bare Ru(0001) versus methylated amorphous SiO2 (a model of SiOCH), with 2.8 Si-CH3 and 1.4 OH per nm², initial uptake of bis(ethylcyclopentadienyl)ruthenium after the inhibitor butylamine (100 Pa; a layer with a one-molecule gap in each cell wherever it stays), precursor at 10 Pa by transition-state theory on rev-vdW-DF2//r²SCAN+rVV10 (no better than guessing on published processes) (remark: this method missed its lab check on sticking probabilities; first steps on ideal surfaces, not a film's selectivity; one patch of a glass that a learned potential made; the limits are for a further step that takes 1 s or no time; the slab may have a lower form; this approach missed its lab check on selectivity; uptake on Ru(0001) may be too high; uptake on SiOCH may be too high) -> lower limit of log10 of the uptake-rate ratio Ru(0001)/SiOCH at 150 °C 19.1, upper estimate of log10 of the uptake rate on Ru(0001) relative to SiOCH at 150 °C 22.0